DFT results

## CdZn4STe4 (space group I-4)
r2SCAN meta-GGA results
density ρ: 5.507 g/cm3
nearest-neighbor distance averaged over all atoms: 2.528 Å
unit-cell parameter a: 9.557 Å
unit cell dimension c: 6.051 Å
mean distance between the cadmium site and the 4 closest atoms: 2.803 Å

## Al5CuY3 (space group P-62m, #189)
DFT (PBEsol) results
remark: without LO-TO splitting
ω_max(Γ): 304 1/cm

## SnSi2Ge3 (space group Imm2, #44)
DFT (PBEsol) results
lowest zone-center optical phonon frequency (negative if imaginary): 64.21 1/cm
direction-averaged lattice contribution to the thermal conductivity at 300 K: 26.86 W/(m·K)
Tr(κ_L)/3 at 300 K with zero isotopic mass variance: 31.13 W/(m·K)

## CdCaF4 (space group I4_1/amd, #141), using the CaZnF4 cell parameters
DFT (PBEsol) results
calculated min. direct gap: 4.386 eV

## Mo (space group Im-3m), -0.5% uniaxial strain along [110]
HLE17 results
electronic density of states near the Fermi level (within about 0.2 eV): 0.739 states/eV per atom
avg. Fermi velocity v_F: 7.639 10⁵ m/s

## GaNaFr2F6 (space group Fm-3m, #225)
r2SCAN+D3(BJ)-ATM results
volume per atom: 17.0 Å^3/atom

## BaNa4Sb2 (space group R-3m, #166)
B3PW91 results
volume per atom: 32.0 Å^3/atom

## ordered Ba0.5Sr1.5MgAs2 (space group Cm, #8)
sX-LDA results
calculated min. direct gap: 1.271 eV

## LaZn2As2 (space group P-3m1, #164)
DFT (PBEsol) results
elastic constant C33: 116.4 GPa
elastic constant C44: 35.07 GPa
isotropically averaged Drude plasma energy: 3.976 eV
ab-plane unscreened plasma frequency: 4.743 eV
free-carrier plasma energy in the c direction: 1.560 eV
directionally averaged resistivity–mean free path product: 19.25 10⁻¹⁶ Ω m²

## wurtzite beryllium selenide (space group P6_3mc, #186), (11-20) biaxial strain, ε = +3%
GLLB-SC results
calculated min. direct gap: 5.404 eV
experimental value: unstrained BeSe (zincblende, F-43m): smallest direct gap = 5.5 eV (direct gap at zone centre)

## germanium disulfide (space group I-42d, #122), (110) plane strained biaxially by +2.4%, remaining dimensions unchanged
MACE-MPA-0 (machine-learned potential) results
strain energy: 5.099 meV/atom
mean in-plane stress σ_∥ (positive = tensile): 1.292 GPa

## RbHS (space group P21/m), +0.75% biaxial strain in the (010) plane
r2SCAN meta-GGA results
longest S–neighbour distance in the first coordination sphere: 1.345 Å

## MgCa3 (space group P-6m2, #187)
r2SCAN meta-GGA results
electronic density of states near the Fermi level (within about 0.2 eV): 1.154 states/eV per atom
isotropically averaged Drude plasma energy: 4.153 eV
ab-plane unscreened plasma frequency: 3.964 eV
free-carrier plasma energy in the c direction: 4.507 eV
directionally averaged resistivity–mean free path product: 14.19 10⁻¹⁶ Ω m²
product of resistivity and electron mean free path in the ab plane: 14.88 10⁻¹⁶ Ω m²

## ordered Sn0.875Ge0.125 (space group Cm, #8)
r2SCAN meta-GGA results
heat of formation: 0.04 eV atom⁻¹

## VCdAg2Te4 (space group I-42m, #121), uniaxial strain ∥ [001]: -1%
DFT-LDA results
electronic density of states near the Fermi level (within about 0.2 eV): 0.416 states/eV per atom
spin polarisation near the Fermi level: 96.80 %
highest spin moment of any atom: 1.152 Bohr magnetons

## SnNiPdZr (space group F-43m, #216)
SevenNet-0 (machine-learned potential) results
volume per atom: 17.2 Å^3/atom